DFT results

formula	space group	case	method	remark	quadrupole coupling eQVzz/h of ¹⁷O [MHz]
hafnium oxide (HfO2)	Pca21	(N(O) + N(O)) complex, charge +3, spin 1/2, on the O site with 3 Hf at a mean 2.10 Å and the O site with 4 Hf at a mean 2.18 Å, about C1 symmetry, nucleus: O with 3 Hf at 2.02 to 2.10 Å, 2.87 Å from the atom with the most spin	r2SCAN on HSE06 geometries	the electron may be partly the host's own; the sign means little, as η is near 1	0.97